calcite-type MnCO3 by r²SCAN → calculated band gap on the k-point mesh, which may exceed the true gap (0 if below 0.1 eV) 3.62 eV
Rb4NiCr2O6 [C2/m, No. 12] by PBE+U → calculated band gap on the k-point mesh, which may exceed the true gap (0 if below 0.1 eV) 1.52 eV